{"compound": "α-quartz SiO2(0001) surface at a geminal hydroxyl coverage of 9.7 nm⁻²", "system": "C atom (in C12H33HfN4; bonded to 3 H and N; 2.3 Å above the adsorbate-free surface's top heavy atom; one of 2 alike) of reacted Hf(NEtMe)4 (turned into C12H33HfN4 (with H from the slab, on O)), adsorbate coverage of 0.70 per nm²", "method": "r2SCAN on r2SCAN+rVV10 geometries", "remark": "other products may be lower", "Q_Bader of C (ground state) [e]": 0.34, "final-state Bader charge of C, including the core-hole charge [e]": -0.75, "increase in the adsorbate's Bader electron population with the core hole (an overestimate of the charge transfer)": 0.07, "max–min spread in initial-state C 1s chemical shifts among like atoms [eV]": 0.27}
{"compound": "(2×2)-O/Ru(0001) (0.25 ML, hcp hollow)", "system": "C atom (bonded to 3 C, and to 2 Ru of the surface) of intact adsorbed benzaldehyde, adsorbate coverage of 0.99 per nm²", "method": "r2SCAN on r2SCAN+rVV10 geometries", "remark": "a bond of the surface opens", "Q_Bader of C (ground state) [e]": -0.16, "final-state Bader charge of C, including the core-hole charge [e]": -1.17, "increase in the adsorbate's Bader electron population with the core hole (an overestimate of the charge transfer)": 0.88}
{"compound": "hydroxylated (-111) face of monoclinic-phase HfO2 bearing 2.3 terminal and 2.3 bridging OH groups per square nanometer", "system": "C atom (in C6H18HfN3; bonded to 3 H and N; one of 6 alike) of reacted Hf(NMe2)4 (split into C6H18HfN3 (on Hf and O) and C2H7N (with H from the slab, with no bond to the surface)), adsorbate coverage of 0.76 per nm²", "method": "r2SCAN on r2SCAN+rVV10 geometries", "remark": "other products may be lower", "Q_Bader of C (ground state) [e]": 0.37, "final-state Bader charge of C, including the core-hole charge [e]": -0.74, "increase in the adsorbate's Bader electron population with the core hole (an overestimate of the charge transfer)": 0.19, "max–min spread in initial-state C 1s chemical shifts among like atoms [eV]": 0.35}